Simulation summary

* wurtzite Al0.67Sc0.33N with Y on 8.33% of the cation sites, (0001) film at +1% biaxial strain, one quasi-random Al28Sc16Y4N48 cell, uniform polarization reversal through the layered hexagonal structure: PBEsol (remark: not checked against measurements) ferroelectric switching barrier 126.3 meV per formula unit, E_reversed − E_initial (dopants fixed in place) 3.4 meV per formula unit
* clean Ru(0001), C atom (in CH3; bonded to 3 H, and to 3 Ru of the surface) of reacted HfCp2Me2 (split into C11H13Hf (on Ru) and CH3 (on Ru)), θ = 0.99 nm⁻²: PBEsol ΔSCF on r2SCAN+rVV10 geometries (remark: not checked against measurements; other products may be lower) core-level C 1s binding-energy shift (relative to C bonded to 3 H and Hf in gaseous HfCp2Me2, after adding the adsorbate-free surface's work function) 0.98 eV
* α-cristobalite SiO2(101) surface with 4.9 single silanol groups per nm², C atom (in C9H23HfN3; bonded to 3 H and C; one of 3 alike) of the adsorbed product of the step O-Hf(NEtMe)3* + H → O-Hf(NEtMe)2(NMeCHMe)* + H2 (earlier: Hf(NEtMe)4 binds at O-H and loses NEtMe as HNEtMe), θ = 0.61 nm⁻²: PBEsol ΔSCF on r2SCAN+rVV10 geometries (remark: not checked against measurements; the product may have lower forms) ΔBE(C 1s) vs. C bonded to 3 H and 1 C in Hf(NEtMe)4(g) -0.04 eV
* diamond cubic Si [Fd-3m], Bi on Si's site next to interstitial Cl, charge 0, atom: Bi with 9 Si at 2.61 to 3.36 Å and 1 Cl at 2.71 Å, part of the defect: HSE06 ΔSCF on r2SCAN geometries (remark: such values missed their lab check, which had only other elements; one k-point can split like atoms by about 0.3 eV; the frozen core may make Bi's shifts too large) ΔEB(Bi 4f) relative to Bi_Si (q = +1) -0.99 eV
* WI adsorbate on the silicon-terminated (112) face of tetragonal-phase WSi2: rev-vdW-DF2 (remark: this method missed its lab check) formation energy relative to W(s), HI(g) and H2(g) -1.17 eV
* diamond (carbon), point defect Y_C: r2SCAN with HSE06 band edges (remark: a charge may not be stable; not converged with the cell's size; an unsure finite-size correction; less sure for a partly filled d or f shell; the host's gap may be too narrow; this method missed its lab check) (2+/1+) charge transition level above the VBM 0.29 eV, (2+/1+) charge transition level below the CBM 5.00 eV
* 4H-silicon carbide, F_C–V_Si complex, 4H polytype, charge +1, spin 1, on the hexagonal site of Si and the quasi-cubic site of C, about Cs symmetry, nucleus: Si with 4 C at 1.83 to 1.91 Å, 1.83 Å from the atom with the most spin, mean of 2 alike, the lower in isotropic coupling's size of 2 such: HSE06 (remark: the isotropic part lacks core polarization) smallest-magnitude principal value of the ²⁹Si hyperfine tensor 11.6 MHz, ²⁹Si principal hyperfine coupling constant (intermediate in magnitude) 12.3 MHz, largest-magnitude principal component of A(²⁹Si) 12.7 MHz
* amorphous Ga2O3, O atom (bonded to 3 Ga at 1.84 to 2.01 Å) (the lower in coupling of 2 such), pristine structure from quench run 3: r2SCAN with semicore states (remark: such values missed their lab check; a learned potential made the glass) C_Q(¹⁷O) 5.08 MHz
* gaseous SiF4, name: silicon tetrafluoride: ωB97X-D3(BJ) center–ligand internuclear distance R(Si–F) 1.568 Å, smallest F–Si–F valence angle 109 °, largest F–Si–F bond angle 110 °
* the reaction PF2O* → PF2* + O* on Co(0001): harmonic transition-state theory on rev-vdW-DF2 (remark: this method missed its lab check on barriers) decadic logarithm of the forward rate coefficient in s⁻¹ at 200 °C 1.6, decadic logarithm of the forward rate coefficient in s⁻¹ at 300 °C 3.6, decadic logarithm of the forward rate coefficient in s⁻¹ at 400 °C 4.9, log10 kb (s⁻¹ per site, unit coverages) at 300 °C 4.4
* low-density amorphous InGaZnO4 (4.75 g/cm³), O atom (bonded to 1 In, 1 Ga and 1 Zn at 1.86 to 2.08 Å), pristine structure from quench run 4: LAK on r2SCAN geometries (remark: such values missed their lab check; a learned potential made the glass) C_Q(¹⁷O) 4.57 MHz
* *CH3CCHC(CH2)O + *O → *CH3CCHC(CH)O + *OH on Mo(321): optB88-vdW//rev-vdW-DF2 (remark: the same calculation in rev-vdW-DF2 missed its lab check) activation barrier with respect to the separately adsorbed reactants 1.48 eV
* lanthanum nickel carbide [Amm2], relaxed using the r2SCAN functional, a the shortest axis and c the longest: r2SCAN+SOC a-axis ρ₀λ figure of merit in the constant-mean-free-path approximation 12.0 ×10⁻¹⁶ Ω m², product of bulk resistivity and electron mean free path for current along b, with constant mean free path 18.2 ×10⁻¹⁶ Ω m², c-axis ρ₀λ figure of merit in the constant-mean-free-path approximation 25.3 ×10⁻¹⁶ Ω m², ρ×λ figure of merit (constant mean free path, from the isotropic average of the conductivity tensor) 16.9 ×10⁻¹⁶ Ω m²
* polar orthorhombic (Pca21) HfO2 with uncompensated vacancies on 6.25% of the O sites, stress-free, Hf32O60 cell, uniform polarization reversal with the polar and spacer layers swapping roles: r2SCAN+rVV10 (remark: not checked against measurements) ferroelectric switching barrier 74.5 meV per formula unit, E_reversed − E_initial (dopants fixed in place) 25.0 meV per formula unit, switched charge density along c divided by two (Ps) 54.5 μC/cm²
* the gas-phase ion-pair formation e⁻ + Rh(CO)(NH3) → Rh(NH3)⁻ + CO⁺ + e⁻: ωB97M-V//ωB97X-D3(BJ) (remark: not checked against measurements) thermochemical threshold at 0 K 16.59 eV
* ZrCpCl2 adsorbed on Si-terminated ZrSi2(021) (axes c < a < b): rev-vdW-DF2 net atoms-in-molecules (AIM) charge of the adsorbate 0.00 e, adsorption-induced work function shift Δφ for a surface area of 0.92 nm² per adsorbate -0.55 eV, highest harmonic wavenumber of the adsorbate 3158 cm^-1
* a-In–Ga–Zn–O with cation ratio In:Ga:Zn = 5:1:6, O atom (bonded to 1 In and 3 Zn; 3.97 Å from the defect) at an O vacancy holding two H (charge +2; as one H on metal and a hydroxyl; the missing O was bonded to 2 In and 1 Ga; nearest metals Ga at 1.7 Å, In at 2.1 Å, Zn at 3.2 Å, In at 3.3 Å and Zn at 3.4 Å): r2SCAN (remark: such values missed their lab check; a learned potential made the glass) C_Q(¹⁷O) -1.77 MHz, asymmetry parameter of the nuclear quadrupole interaction 0.47
* the reaction cyclo[CCH(O)CH2CH2CCHCH2CH]* + O* → cyclo[CCH(O)CH2CH2CCHCHCH]* + OH* on Rh(211): rev-vdW-DF2 TS C···H distance (bond cleavage) 1.33 Å, TS H···O distance (bond formation) 1.25 Å, TS imaginary mode frequency with a frozen slab (absolute value) 1535 cm^-1, Q_ads^TS (Bader, net) -1.33 e, zero-point energy correction to the forward activation energy -0.15 eV
* the gas-phase reaction Mo(Me-amd)3 + NH3 → Mo(NH2)(Me-amd)2 + HMe-amd, Me-amd: N,N'-dimethylacetamidinato: ωB97M-V//PBE0-D3(BJ) (remark: not checked against measurements; a ground state's spin is unsure) reaction enthalpy at 298 K 102.6 kJ mol⁻¹, reaction Gibbs free energy at 298 K and 1 bar 92 kJ mol⁻¹, reaction Gibbs free energy at 500 K and 1 bar 81 kJ mol⁻¹, reaction Gibbs free energy at 700 K and 1 bar 69 kJ mol⁻¹
* cyclo[CCHCHCHCH] adsorbed on Si-terminated NbSi2(10-12): rev-vdW-DF2 (remark: the surface itself rearranges) shortest C-Si distance (adsorbate C, surface Si) 1.85 Å, shortest C-Nb distance (adsorbate C, surface Nb) 2.36 Å, length of the longest C-C bond within the adsorbed species 1.44 Å, C-H bond length of the adsorbed species 1.09 Å
* the reaction Ti(Cp)* → Ti(cyclo[CCHCHCHCH])* + H* on Si-terminated C49-TiSi2(021) (axes a < c < b): harmonic transition-state theory on rev-vdW-DF2 (remark: this method missed its lab check on barriers) decadic logarithm of the forward rate coefficient in s⁻¹ at 200 °C -7.3, decadic logarithm of the forward rate coefficient in s⁻¹ at 300 °C -3.8, decadic logarithm of the forward rate coefficient in s⁻¹ at 400 °C -1.4, log10 kb (s⁻¹ per site, unit coverages) at 300 °C -1.3
* attack of OH⁻ on Si(OH)3-CH2Si(OH)3 (a cluster representing SiC or SiCO) with Si–C cleavage in water, with 3 extra explicit water molecules and 1 M etchant, via an associative route: ωB97M-V/C-PCM//B3LYP-D4 (remark: this method missed its lab check) Gibbs free energy of activation ΔG‡ at 25 °C for the greatest climb from the reactants or any previously reached minimum 96.0 kJ mol⁻¹, per-bond log10 TST rate (rate in s⁻¹) for 1 M etchant at T = 25 °C -4.0
* clean Cu(111), full inhibitor layer of trimethoxy(phenyl)silane (bound by SiPh(OMe)3 → SiC9H13O3* + ½ H2), lateral cell area 1.48 nm², 2.0 molecules per square nanometre: rev-vdW-DF2//r2SCAN+rVV10 (remark: r2SCAN+rVV10 missed its lab check on layers' densities and losses; the full layer is unfavourable at 200 °C and 100 Pa; this layer may not form) mean ΔEr per molecule 0.09 eV, re-adsorption reaction energy of the least strongly bound molecule 0.16 eV
* α-alumina [R-3c], interstitial ruthenium diffusion, path: the lowest for long-range travel along one line, charge +2: HSE06 (remark: not checked against measurements) minimum eigenvalue of ΔPij = Pij(saddle) − ⟨Pij(ground state)⟩, averaged over orientations, P being the elastic dipole tensor (positive for expansion) 3.3 eV, ΔP2 (ΔP1 ≤ ΔP2 ≤ ΔP3), principal values of the saddle-point elastic dipole minus the orientation-averaged ground-state dipole, positive = expansive 11.6 eV, highest principal value of the activation elastic dipole tensor (saddle point minus orientation-averaged ground state, positive for expansion) 14.9 eV